Simulation summary

a-InGaZnO4, O atom (bonded to 2 Ga and 2 Zn; to 1 Ga and 3 Zn without the defect; 2.36 Å from the defect) at interstitial H (charge -1; as H on metal; nearest metals Ga at 1.7 Å, Zn at 1.7 Å, Zn at 2.8 Å, Ga at 3.1 Å and Zn at 3.2 Å) | HSE06 on r²SCAN geometries (remark: such values missed their lab check; a learned potential made the glass; usually not the lowest form at this charge) | C_Q (e²qQ/h) of ¹⁷O -2.10 MHz